Simulation summary

formula; system; method; remark; Mo 3d5/2 binding energy (referenced to the Fermi level, calibrated to one measured line) [eV]; XPS chemical shift of Mo 3d5/2 from the substrate component [eV]
clean Mo(110); "surface Mo atom (bonded to 10 Mo, and to S of the adsorbate; 0.1 Å above the adsorbate-free surface's top heavy atom; one of 2 alike) beside intact adsorbed H2S, surface concentration Γ = 0.89 nm⁻²"; PBEsol ΔSCF on r²SCAN+rVV10 geometries; at best metastable, as a reacted form is lower; 227.71; -0.19